1. BaLaAgTe2S (space group Cmcm), electron transport: r2SCAN+SOC Seebeck coefficient at 900 K (doping 1e+18 per cm³) -570 μV/K, Seebeck coefficient at 900 K (doping 1e+19 per cm³) -376 μV/K, Seebeck coefficient at 900 K (doping 1e+20 per cm³) -190 μV/K, Seebeck coefficient at 900 K (doping 1e+21 per cm³) -63 μV/K